Calculations on a peroxide O-O bond arising from self-trapping of holes (net charge +2) in amorphous In-Ga-Zn-O with [In]:[Ga]:[Zn] = 1:4:1 (on atoms within a few Å of an O site at the top of the valence band, originally bonded to Ga at 1.84 Å, Zn at 2.04 Å, Ga at 2.18 Å, In at 2.27 Å) with DFT-r2SCAN (remark: a learned potential made the glass; not checked against measurements, and a related check on crystals missed; one site in one model; includes a lasting rearrangement of the glass) yield a (2+/0) transition level below the conduction band of 1.60 eV and a (2+/0) transition level above the valence band of 0.09 eV. Calculations on the reaction SiH4(g) + Cl* → SiH3* + HCl(g) (exchange with a surface group; the two bonds swap partners) at a surface Si atom on Cl-covered Si(001)-2×1 (A = 2.36 nm² per surface cell) with rev-vdW-DF2//r²SCAN+rVV10 (remark: not checked against measurements; includes a rearrangement after desorption; other bonds change too) yield a desorption energy of the gas-phase product of -0.14 eV. Calculations on the initial uptake of Mo(CO)6 after the inhibitor hexafluoroacetylacetone (enol) (100 Pa; a full layer wherever it stays) on clean W(110) vs. a-Si3N4 bearing 4.3 NH2/nm² and 4.3 NH/nm² (precursor pressure of 10 Pa) with transition-state theory on rev-vdW-DF2//r²SCAN+rVV10 (no better than guessing on published processes) (remark: this method missed its lab check on sticking probabilities; first steps on ideal surfaces, not a film's selectivity; one patch of a glass that a learned potential made; the slab has a lower form; this approach missed its lab check on selectivity; uptake on W(110) is rough) yield a log10 of the uptake selectivity for W(110) over Si3N4 (ratio of rates) at 150 °C of 9.8. Calculations on polar orthorhombic (space group No. 29) HfO2 co-substituted with Y (6.25% of cation sites) and Ti (3.12% of cation sites) plus compensating O-site vacancies (1.56% of O sites) (stress-free, one SQS (Hf29Y2TiO63), homogeneous switching, polar layers become spacers and spacers become polar) with DFT-r2SCAN (remark: not checked against measurements) yield an energy of the switched state relative to the initial state, with the dopant sites unchanged of 7.3 meV per formula unit and a switched charge density along c divided by two (P_s) of 47.8 μC cm⁻². With r²SCAN+rVV10, we obtain for the etch step *ReO2 + *O → ReO3(g) (the Re is an adatom, and takes O from the terrace) on Re(0001) with 8.6 O per nm² on its terrace (1.05 nm² cell) (remark: the open-shell product is less sure) a zero-point correction to the reaction energy to the separated products of -0.04 eV. Calculations on the reaction cyclo[CCH2CH2CHCHCH2CHCH]* + O* → cyclo[CCCH2CH2CHCHCH2CH]* + OH* on Rh(211) with harmonic transition-state theory on r²SCAN+rVV10//rev-vdW-DF2 (remark: the same calculation in rev-vdW-DF2 missed its lab check on barriers; the slab's lower magnetic state isn't used) yield a lg(k_f/s⁻¹) at 200 °C, site-normalised, unit coverages of 2.3, a lg(k_f/s⁻¹) at 300 °C, site-normalised, unit coverages of 4.2, a lg(k_f/s⁻¹) at 400 °C, site-normalised, unit coverages of 5.5 and a log10 of the reverse rate coefficient in s⁻¹ per surface site at 300 °C, for unit coverages of the reacting species of -0.2. With LAK on r²SCAN geometries, we obtain for an O atom (bonded to 2 In and 2 Zn at 1.89 to 2.23 Å) in non-crystalline In–Ga–Zn oxide with [In]:[Ga]:[Zn] = 10:1:1 (defect-free, melt-quenched sample 3) (remark: such values missed their lab check; a learned potential made the glass) a NQCC C_Q for ¹⁷O of -1.05 MHz. With r²SCAN+rVV10, we obtain for WF6 adsorbed on the Mo(110)(2×1)-O surface with O in threefold hollows at 1/2 ML (molecular adsorption, coverage 0.89 nm⁻²) (remark: not checked against measurements) a binding energy to the surface (negative if bound) of -0.87 eV. Calculations on the gas-phase dissociation GaH2(SMe) → GaH(SMe) + H with ωB97M-V//ωB97X-D3(BJ) (remark: not checked against measurements) yield a bond strength (BDE, 0 K) of 3.37 eV. With RPBE, we obtain for half-Heusler MgPtSb a unit cell dimension a of 6.4056 angstrom. Experiment gives it a = 6.263 Å (filled zincblende type). Calculations on a (001)-oriented TiO2/ZrO2 superlattice in the rutile structure (3 and 3 cation planes in turn, stress-free, space group Amm2) with DFT (LDA) (remark: not checked against measurements) yield a calculated band gap of 2.27 eV. Calculations on wurtzite Al0.67Sc0.33N co-doped with 4.17% C and 4.17% O on the anion sublattice (zero pressure, one Al32Sc16C2N44O2 SQS) with DFT-HSE06 yield a v_L along c at constant D of 8.84 km/s. With B3LYP-D4/C-PCM with 12 explicit outer waters, we obtain for aqueous N2H6²⁺ (singlet, protonated at amine N ×2; ligand, in any protonation state: hydrazine) an average hydrogen-bond number ⟨N_HB⟩ (donor: solute, acceptor: outer waters) of 6 and an average number of H-bonds accepted from outer-shell waters of 0.0. With harmonic transition-state theory on rev-vdW-DF2, we obtain for the surface reaction SiH3CH2CHCH2(a) → CH2CHCH2(a) + SiH3(a) over Si-terminated IrSi(011) (axes b < a < c) (remark: this method missed its lab check on barriers; a pose with a barely broken bond is lower; it probably has a faster way to split) a base-10 logarithm of the forward reaction rate constant in s⁻¹ at 200 °C of -0.3, a base-10 logarithm of the forward reaction rate constant in s⁻¹ at 300 °C of 1.9 and a base-10 logarithm of the forward reaction rate constant in s⁻¹ at 400 °C of 3.5. With scalar-relativistic ωB97M-V, we obtain for an isolated pair of neutral Nb and Xe atoms (lowest electronic state found, relative to the separate atoms) (remark: not checked against measurements) a two-body interaction energy at 0.8 Å separation of 642.9 eV, a two-body interaction energy at 0.9 Å separation of 413.8 eV, a two-body interaction energy at 1 Å separation of 276.3 eV, a two-body interaction energy at 1.1 Å separation of 188.0 eV, a two-body interaction energy at 1.2 Å separation of 129.5 eV and a two-body interaction energy at 1.3 Å separation of 90.37 eV. With DFT-r2SCAN, we obtain for Ag on Zr's site in monoclinic ZrO2 (P21/c) (charge -1) (remark: such values missed their lab check) an initial-state O 1s BE shift vs. pristine bulk (one atom, 3.1 Å from defect center) of -0.06 eV and an initial-state O 1s BE shift vs. pristine bulk (one atom, 3.2 Å from defect center) of -0.10 eV. With a collision-limit estimate on CCSD(T)//PBE0-D3(BJ), we obtain for the gas-phase reaction ZnClBr → ZnCl + Br (remark: not checked against measurements) an upper-bound log10 k(p→∞) at 200 °C, with k in s⁻¹ of -25.7, an upper-bound log10 k(p→∞) at 300 °C, with k in s⁻¹ of -18.4 and an upper-bound log10 k(p→∞) at 400 °C, with k in s⁻¹ of -13.2. Calculations on the reaction Hf(NMe2)4 → C8H23HfN4* + H* (by C-H scission; Hf(NMe2)4 = tetrakis(dimethylamido)hafnium) at a full inhibitor layer of butanethiol (bound by BuSH → C4H9S* + ½ H2; 5.4 per nm²), less one molecule per cell, on bare Pt(111) (1.67 nm² cell, gas at 10 Pa) with transition-state theory on rev-vdW-DF2//r²SCAN+rVV10 (remark: not checked against measurements; an unconfirmed saddle; with estimated vibrations) yield an Arrhenius activation energy for reaction from the adsorbed state (250 °C) of 1.83 eV, a log10 of the first-order rate constant for reaction of the adsorbed species, in s⁻¹, at 250 °C of -8.4 and a log10 of the reactive sticking coefficient at 250 °C of -21.9. Calculations on the Al-H pair (Al_Zr–H_i) in HfO4Zr (Pc) (defect with net charge 0 in the polar orthorhombic polymorph, (001) planes occupied alternately by hafnium and zirconium) with DFT-r2SCAN yield a Bader charge on a single O atom at 1.1 Å from the defect centre of -1.45 e, a Bader charge on a single O atom at 2.0 Å from the defect centre of -1.42 e, a Bader charge on a single O atom at 2.2 Å from the defect centre of -1.29 e, a Bader charge on a single O atom at 2.3 Å from the defect centre of -1.42 e, a Bader charge on a single O atom at 2.4 Å from the defect centre of -1.40 e and a Bader charge on a single O atom at 2.5 Å from the defect centre of -1.41 e. With PBEsol on rescaled r²SCAN geometries, we obtain for one additional O atom incorporated in an amorphous TiSi matrix (mean of the supercells, without zero-point correction) (remark: not checked against measurements; for H in metallic glasses such barriers are mostly above the measured ones; a learned potential made the glass) an activation energy of permeability (per atom, from triplet-state O2 gas) of -1.97 eV. Calculations on the gas-phase reaction CH3F → CHF + H2 with ωB97M-V (remark: this method missed its lab check on main-group barriers) yield a ΔH‡_298 (single step) of 396.4 kJ mol⁻¹ and a single-step activation entropy at 298 K and 1 bar of 22 J/(mol K). Calculations on HfO2:Ti (6.25 cat%) in the monoclinic P21/c phase (epitaxial constraint: polar phase (111), biaxial strain +1%, orientation of lowest energy for this phase, 1 SQS, Hf30Ti2O64) with r²SCAN+rVV10 (remark: the monoclinic phase is strongly distorted) yield a crystal volume per cation-sublattice site of 34.99 Å³ and an average in-plane stress (positive = tensile, negative = compressive) of 4.7 GPa. Calculations on a normal near-interface C-C bond in model 4 of the polar-face SiO2/4H-SiC stack (1.1 Å into the 4H-SiC from interface 1, the Si face, (0001), of 4H-SiC against SiO2, total charge 0, reaction: C-C + H2O → C-OH + H-C) with r²SCAN + harmonic transition-state theory (remark: one path at one site in one model; only H's modes are counted, with one too many at the saddle; no tunnelling; not checked against measurements) yield a hydrogen/deuterium rate ratio of the forward reaction at 125 °C of 1.6, a hydrogen/deuterium rate ratio of the forward reaction at 400 °C of 1.4, a hydrogen/deuterium rate ratio of the back reaction at 125 °C of 1.3 and a hydrogen/deuterium rate ratio of the back reaction at 400 °C of 1.2. Calculations on F atom transfer from adsorbed SiF3 to the Si-terminated NbSi2(10-12) surface, leaving SiF2* with harmonic transition-state theory on rev-vdW-DF2 (remark: this method missed its lab check on barriers) yield a base-10 logarithm of the forward reaction rate constant in s⁻¹ at 200 °C of 10.3, a base-10 logarithm of the forward reaction rate constant in s⁻¹ at 300 °C of 10.7, a base-10 logarithm of the forward reaction rate constant in s⁻¹ at 400 °C of 10.9 and a log10 of the reverse rate coefficient in s⁻¹ per surface site at 300 °C, for unit coverages of the reacting species of 12.9.